Within r2SCAN, BaSr2Hf2O7 (barium strontium hafnium oxide) [I4/mmm] is found to have a mean Bader basin volume (Ba) of 22.1 Å³, a mean Bader basin volume (Sr) of 17.6 Å³, a mean Bader basin volume (Hf) of 9.6 Å³ and a mean Bader basin volume (O) of 14.8 Å³.
Within r2SCAN, Nb4FeCo [I422] is found to have a mean Bader basin volume (Nb) of 16.3 Å³, a mean Bader basin volume (Fe) of 14.5 Å³ and a mean Bader basin volume (Co) of 14.8 Å³.